r²SCAN+rVV10 predicts that monoclinic Rb2OHI (space group P2_1/m) has a formation energy of -1.55 eV per atom.
r²SCAN predicts that orthorhombic Au10LaSr (space group Pmmm) has a formation energy of -0.49 eV per atom.
r²SCAN gives BaWN3 (space group P1) a formation energy of -0.74 eV per atom.
r²SCAN+rVV10 predicts that monoclinic C3H11Br3InNSi (space group P2_1/c) has a formation energy of -0.45 eV per atom.
r²SCAN predicts that tetragonal AlLuO3 (space group I4/mcm) has a formation energy of -3.52 eV per atom.
r²SCAN predicts that orthorhombic Sn3Pd5Ca (space group Cmcm) has a formation energy of -0.56 eV per atom.
r²SCAN predicts that monoclinic CrAlGa2S6 (space group C2/c) has a formation energy of -0.95 eV per atom.
r²SCAN predicts that tetragonal Zn2Ru4FeGe (space group P4/mmm) has a formation energy of -0.07 eV per atom.
r²SCAN+rVV10 gives C8H14N18 (space group P21/c) a formation energy of 0.17 eV per atom.
r²SCAN gives hexagonal MnZr3Hf3Te2 (space group P-62m) a formation energy of -0.51 eV per atom.
r²SCAN predicts that tetragonal Al5PdLa (space group P4/mmm) has a formation energy of -0.48 eV per atom.
r²SCAN gives CaRh2Sn4 (space group Pnma) a formation energy of -0.58 eV per atom.
r²SCAN+rVV10 predicts that monoclinic Pr2(C2O4)3·6H2O (space group P2_1/c) has a formation energy of -1.54 eV per atom.
r²SCAN gives monoclinic SnMnCu2Te2S2 (space group C2) a formation energy of -0.41 eV per atom.
r²SCAN predicts that monoclinic Zn2Au2AgCu2 (space group C2/m) has a formation energy of -0.10 eV per atom.
r²SCAN predicts that TiRhIrZn (space group F-43m) has a formation energy of -0.83 eV per atom.
r²SCAN+U gives cubic Pd4Cu3SrO12 (space group Im-3) a formation energy of -0.92 eV per atom.
r²SCAN gives monoclinic NpBeSrN3 (space group P2_1/m) a formation energy of -1.29 eV per atom.
r²SCAN gives tetragonal Sn3Zn4Ba (space group P4/mmm) a formation energy of -0.25 eV per atom.
r²SCAN+U gives trigonal FeBPO6H2 (space group P3_221) a formation energy of -2.03 eV per atom.
r²SCAN predicts that CaY2Ga2 (space group P4/mbm) has a formation energy of -0.56 eV per atom.
r²SCAN predicts that rhombohedral Ni8YLa3 (space group R3m) has a formation energy of -0.28 eV per atom.
r²SCAN gives Ti2Co3Ni3 (space group Pmmm) a formation energy of -0.31 eV per atom.
r²SCAN predicts that CsMgCoH6 (space group P312) has a formation energy of -0.28 eV per atom.
r²SCAN gives cubic Pt5Co24 (space group I-43m) a formation energy of -0.04 eV per atom.
r²SCAN predicts that tetragonal Al6Zn2Ca (space group P4/mmm) has a formation energy of -0.14 eV per atom.
r²SCAN gives orthorhombic Zn4AuRh3 (space group Pmmm) a formation energy of -0.43 eV per atom.
r²SCAN predicts that cubic Ta2Ga2Cu3CaO12 (space group Pn-3) has a formation energy of -2.19 eV per atom.
r²SCAN predicts that tetragonal CuNiYGe2 (space group I-4m2) has a formation energy of -0.63 eV per atom.
r²SCAN predicts that cubic CuPtSc2 (space group Fm-3m) has a formation energy of -0.84 eV per atom.
r²SCAN gives monoclinic HfCrKS4 (space group Pm) a formation energy of -1.55 eV per atom.
r²SCAN predicts that orthorhombic Ga3Cu2Y3 (space group Cmcm) has a formation energy of -0.61 eV per atom.